Formula & Space group & Case & Method & Result \\
\hline
Ge2N2O & Imm2 & +1% biaxial strain in the (100) plane & GGA-PBEsol & static dielectric constant 7.9 \\
MgO12V5 & C2 & - & r2SCAN+D3(BJ)-ATM & magnetic moment 0.17 μB/atom \\
I6K2Mn & Fm-3m & - & optB86b-vdW & magnetic moment 0.35 μB/atom \\
F4O5Pb3Ti2 & I4/mmm & at 16 GPa & HSE & calculated band gap 2.91 eV \\